DFT results

crystal & symmetry & case & functional & remark & result \\
\hline
diamond cubic Si & - & interstitial helium diffusion, path: the lowest for long-range travel, charge 0 & r²SCAN & this method missed its lab check & migration volume ΔV$_{m}$ = ∂E$_{m}$/∂P 1.9 Å3; ∂E$_{m}$/∂ε$_{biax}$ in the (001) plane, tensile strain positive -15 meV/%; lowest (signed) strain coefficient of the migration energy among orientations, under uniaxial tension along [110] -29 meV/%; highest change in migration barrier per unit tensile strain over all orientations, uniaxial stress along [110] 16 meV/% \\
polar orthorhombic HfO$_{2}$ & No. 29 & interstitial silicon diffusion, path: the lowest for long-range travel along one line, charge 0 & GGA-PBEsol & a rival form or path lies close; not checked against measurements & migration volume ΔV$_{m}$ = ∂E$_{m}$/∂P 10.4 Å3; ∂E$_{m}$/∂ε$_{biax}$ in the (001) plane, tensile strain positive -100 meV/%; strain coefficient of the migration energy under uniaxial tension along [100] 13 meV/% \\